Simulation summary

formula, space group, case, measured, theory, remark, result
rhombohedral Bi₂Te₃, -, -, formation enthalpy -77.4 kJ/mol (298 K), r2SCAN+U+rVV10, -, ΔHf -0.27 eV per atom
K₂Y₄Cu₄Se₉(201̄) surface, C2/m, -, -, r2SCAN, -, surface energy per unit area 0.42 J/m²
ZnHfN2, P3m1, -, -, HSE06, -, HSE06 Fermi surface complexity factor for electrons 8.2; smallest principal electron effective mass (HSE06) 0.66 m0; HSE06 electron effective mass along the heaviest direction 1.99 m0; smallest HSE06 direct gap between the first and second conduction bands near the band edge 1.75 eV; assured Nv*K* for electrons (HSE06) 7.5; assured electron density-of-states effective mass (HSE06) 3.08 m0
Y₂CI₂, P3̄m1, -, -, "the RPA on parting layers (on PBEsol's orbitals, with r2SCAN+rVV10's spacing and relaxation)", -, exfoliation energy in the random phase approximation 11.1 meV/Å²
Zr₅TiN₆, P6₃/mcm, -, -, r2SCAN, -, crystallographic density Dx 6.98 g cm⁻³; E_compound − E_competing phases 32 meV/atom; E_coh per atom 7.07 eV per atom; electronic density of states at the Fermi level N(EF) 0.14 per eV per atom
chalcopyrite MgGeAs₂(110) surface, -, -, -, r2SCAN, "on (110), next to As and Mg", "energy barrier for dissociating gaseous H₂ on the surface (r²SCAN) 0.784 eV; r2SCAN activation energy for dissociation of adsorbed H₂ 0.90 eV; ETS(H₂ dissociation, r²SCAN) 0.78 eV; final-state energy for H₂ dissociation onto adjacent sites (r2SCAN) 0.74 eV"
ScCoGe(101) surface, Pnma, -, -, r2SCAN, "on (101), O next to Sc, H to Co and Sc", "r2SCAN activation energy for dissociation of adsorbed H₂O 0.21 eV; ETS(H₂O dissociation, r²SCAN) -0.733 eV"
Ti5Ge2Si2, Cmce, (201) surface, -, r2SCAN, -, surface energy per unit area 1.78 J/m²
HoPd₅Si, P4/mmm, -, -, r2SCAN, 4f moments left out, net magnetization 0.00 Bohr magnetons per atom
Zn₁₂TiGe₅O₂₄, P1, -, -, r2SCANh, -, "theoretical smallest direct band-gap energy Eg,dir 3.87 eV; theoretical band-gap energy (incl. SOC) 3.86 eV; crystallographic density Dx 4.70 g cm⁻³; E_compound − E_competing phases 11 meV/atom"
KLuZnSe₃, Cmcm, -, -, "r2SCAN+U, at the ground state's structure", -, Ce(III) 5d level depth below EC (est.) 0.33 eV
Cu₃MnTe₄, P4̄3m, -, -, r2SCAN, the magnetic order is undecided, net magnetization 0.35 Bohr magnetons per atom
NaZnF3, Pnma, -, -, r2SCAN, -, optical dielectric constant calculated with r2SCAN 2.20
BaGd₂MgO₅, Immm, -, -, r2SCAN, -, crystallographic density Dx 7.24 g cm⁻³; E_compound − E_competing phases 10 meV/atom; E_coh per atom 6.24 eV per atom
Mn₂Fe₃Al₄(101̄3) surface, P3̄m1, -, -, r2SCAN, -, Ead of O using r²SCAN -1.535 eV
Cu2InGaTe2Se2, C2, -, -, r2SCAN+rVV10, -, crystallographic density Dx 5.89 g cm⁻³; E_compound − E_competing phases 34 meV/atom; E_coh per atom 3.46 eV per atom
Mg₂In₂S₅(0001) surface, P3̄m1, -, -, the study of adsorption in HSE06 (starting from r2SCAN's structures), -, hybrid-DFT (HSE06) adsorption energy for *O 2.90 eV; hybrid-DFT (HSE06) adsorption energy for *S 2.12 eV; difference in adsorption energies (O minus S) at the HSE06 level 0.77 eV
MgCoSi₂(010) surface, Cmcm, -, -, r2SCAN, -, r2SCAN molecular adsorption energy of NH₃ -1.16 eV
MgBe₂Te₃, Cc, -, -, "an optimally tuned hybrid (PBE-based, with a spin-orbit correction)", -, theoretical band gap indirectness (E_dir − Eg) from the optimally tuned hybrid 0.61 eV
V2Ru3Be, P4/mmm, (103) surface, -, r2SCAN, -, work function Φ 4.78 eV
LiAlSe₂, Pna2₁, -, -, r2SCAN+rVV10, -, ΔHf -1.25 eV per atom
Y₂ReAl₃, R3̄m, -, -, r2SCAN, -, net magnetization 0.00 Bohr magnetons per atom
HfSb(210) surface, P2₁3, -, -, r2SCAN, -, surface energy per unit area 1.27 J/m²
delafossite CuAlO2, R-3m, -, -, r2SCAN, -, ΔHf -2.29 eV per atom